## gas-phase ion-pair formation e⁻ + TaO(OMe) → TaO⁻ + OCH3⁺ (rearranged) + e⁻
B2GP-PLYP-D3(BJ)//ωB97X-D3(BJ) results
remark: not checked against measurements; spin-contaminated
thermochemical threshold energy at 0 K: 11.13 eV